Simulation summary

We ran r2SCAN+rVV10 on the reaction N-H* + MoCp2H2 → N-MoH2(C5H5)* + CpH (MoCp2H2 = bis(cyclopentadienyl)dihydridomolybdenum) at a full inhibitor layer of acetic acid (bound by AcOH + NH2* → C2H3O2* + NH3; 4.3 per nm²), less one molecule per cell, on amorphous Si3N4 surface with 4.3 NH2 nm⁻² and 4.3 NH nm⁻² (slab cell with a surface area of 1.16 nm²) (remark: one patch of a glass that a learned potential made; the slab has a lower form) and found that its net Bader charge of the reacting N atom at the TS is -1.66 e, its net Bader charge of the reacting H atom at the TS is 0.30 e, its net Bader charge of the reacting Mo atom at the TS is 1.42 e and its net Bader charge of the reacting C atom at the TS is -0.15 e.